According to scalar-relativistic PBE0, a two-atom system of uncharged H and Ar in free space (lowest electronic state found, classical scattering by the repulsive part of the potential, by centre-of-mass energy) (remark: not checked against measurements) has a momentum-transfer cross section at 100 eV of 0.795 Å², a momentum-transfer cross section at 300 eV of 0.326 Å², a momentum-transfer cross section at 1000 eV of 0.0904 Å² and a momentum-transfer cross section at 3000 eV of 0.0234 Å².

At the scalar-relativistic ωB97M-V level, a two-atom system of uncharged Ge and I in free space (lowest electronic state found, classical scattering by the repulsive part of the potential, by centre-of-mass energy) (remark: not checked against measurements) shows a momentum-transfer cross section at 100 eV of 4.88 Å², a momentum-transfer cross section at 300 eV of 3.04 Å², a momentum-transfer cross section at 1000 eV of 1.70 Å² and a momentum-transfer cross section at 3000 eV of 0.884 Å².

According to scalar-relativistic Hartree-Fock, an isolated pair of neutral Zn and Kr atoms (lowest electronic state found, classical scattering by the repulsive part of the potential, by centre-of-mass energy) (remark: not checked against measurements) has a momentum-transfer cross section at 100 eV of 4.01 Å², a momentum-transfer cross section at 300 eV of 2.44 Å², a momentum-transfer cross section at 1000 eV of 1.37 Å² and a momentum-transfer cross section at 3000 eV of 0.708 Å².

At the scalar-relativistic ωB97M-V level, a two-atom system of uncharged Mo and Te in free space (lowest electronic state found, classical scattering by the repulsive part of the potential, by centre-of-mass energy) (remark: not checked against measurements) shows a momentum-transfer cross section at 100 eV of 5.57 Å², a momentum-transfer cross section at 300 eV of 3.49 Å², a momentum-transfer cross section at 1000 eV of 1.91 Å² and a momentum-transfer cross section at 3000 eV of 1.04 Å².

According to scalar-relativistic ωB97M-V, an isolated pair of neutral Te and Xe atoms (lowest electronic state found, classical scattering by the repulsive part of the potential, by centre-of-mass energy) (remark: not checked against measurements) has a momentum-transfer cross section at 100 eV of 6.35 Å², a momentum-transfer cross section at 300 eV of 3.94 Å², a momentum-transfer cross section at 1000 eV of 2.18 Å² and a momentum-transfer cross section at 3000 eV of 1.15 Å².

According to scalar-relativistic PBE0, a two-atom system of uncharged He and Co in free space (lowest electronic state found, classical scattering by the repulsive part of the potential, by centre-of-mass energy) (remark: not checked against measurements) has a momentum-transfer cross section at 100 eV of 1.12 Å², a momentum-transfer cross section at 300 eV of 0.549 Å², a momentum-transfer cross section at 1000 eV of 0.221 Å² and a momentum-transfer cross section at 3000 eV of 0.0777 Å².

According to scalar-relativistic PBE0, an isolated pair of neutral Cu and Rh atoms (lowest electronic state found, classical scattering by the repulsive part of the potential, by centre-of-mass energy) (remark: not checked against measurements) has a momentum-transfer cross section at 100 eV of 3.97 Å², a momentum-transfer cross section at 300 eV of 2.52 Å², a momentum-transfer cross section at 1000 eV of 1.41 Å² and a momentum-transfer cross section at 3000 eV of 0.772 Å².

According to scalar-relativistic ωB97M-V, a two-atom system of uncharged Sr and Rh in free space (lowest electronic state found, classical scattering by the repulsive part of the potential, by centre-of-mass energy) (remark: not checked against measurements) has a momentum-transfer cross section at 100 eV of 4.54 Å², a momentum-transfer cross section at 300 eV of 3.01 Å², a momentum-transfer cross section at 1000 eV of 1.72 Å² and a momentum-transfer cross section at 3000 eV of 0.900 Å².

At the scalar-relativistic r2SCAN level, a two-atom system of uncharged He and O in free space (lowest electronic state found, classical scattering by the repulsive part of the potential, by centre-of-mass energy) (remark: not checked against measurements) shows a momentum-transfer cross section at 100 eV of 0.545 Å², a momentum-transfer cross section at 300 eV of 0.257 Å², a momentum-transfer cross section at 1000 eV of 0.0831 Å² and a momentum-transfer cross section at 3000 eV of 0.0214 Å².

At the scalar-relativistic CCSD(T) level, a two-atom system of uncharged Ga and Hg in free space (lowest electronic state found, classical scattering by the repulsive part of the potential, by centre-of-mass energy) (remark: not checked against measurements) shows a momentum-transfer cross section at 100 eV of 4.82 Å² and a momentum-transfer cross section at 300 eV of 3.13 Å².

At the scalar-relativistic ωB97M-V level, a two-atom system of uncharged Al and Cs in free space (lowest electronic state found, classical scattering by the repulsive part of the potential, by centre-of-mass energy) (remark: not checked against measurements) shows a momentum-transfer cross section at 100 eV of 4.60 Å², a momentum-transfer cross section at 300 eV of 2.53 Å², a momentum-transfer cross section at 1000 eV of 1.25 Å² and a momentum-transfer cross section at 3000 eV of 0.584 Å².

At the scalar-relativistic CCSD(T) level, a two-atom system of uncharged V and Br in free space (lowest electronic state found, classical scattering by the repulsive part of the potential, by centre-of-mass energy) (remark: not checked against measurements; less sure, as one determinant describes the pair poorly) shows a momentum-transfer cross section at 100 eV of 3.96 Å², a momentum-transfer cross section at 300 eV of 2.42 Å² and a momentum-transfer cross section at 1000 eV of 1.23 Å².